According to DD-r2SCANH, InMoO4F in C2/m (+1.5% uniaxial strain along [001]) has a theoretical band gap of 7.4 eV.

According to HSE06+D3(BJ), Ti2SSe3 in Pm ([100] axis strained uniaxially by -3%) has a theoretical band gap of 0.0 eV.

At the TASK level, InAl2P3 in I-4m2 (+2% uniaxial strain along [001]) shows a theoretical band gap of 2.4 eV.

According to GW (G0W0@PBE), cubic mercuric fluoride has a theoretical band gap of 2.6 eV.